First-principles data

amorphous Si3N4 with 4.3 NH2 and 4.3 NH per nm², HfCl4 adsorbed on a full inhibitor layer of HCOOH (bound by HCOOH + NH2* → CHO2* + NH3; 4.3 per nm²), 1.16 nm² cell / r2SCAN+rVV10 (remark: one patch of a glass that a learned potential made; the slab has a lower form) / nearest-neighbor distance from the molecule's Cl to surface H: 2.35 Å / minimum Hf(molecule)–O(inhibitor) distance: 2.26 Å / elevation of the precursor's Hf above the highest non-hydrogen atom of the undisturbed layer: 1.2 Å / Q_Bader(adsorbate): -0.07 e
a-SiO₂ with an OH site density of 4.1 sites/nm², MoO2Cl2 adsorbed on a full inhibitor layer of 1,3-diisopropylimidazol-2-ylidene (bound by IiPr + H* → C9H17N2*; 0.7 per nm²), 1.45 nm² surface unit cell / r2SCAN+rVV10 (remark: one patch of a glass that a learned potential made; the slab has a lower form) / nearest-neighbor distance from the molecule's Cl to surface H: 1.97 Å / nearest-neighbor distance from the molecule's Mo to surface O: 1.94 Å / elevation of the precursor's Mo above the highest non-hydrogen atom of the undisturbed layer: -1.0 Å / Q_Bader(adsorbate): -0.26 e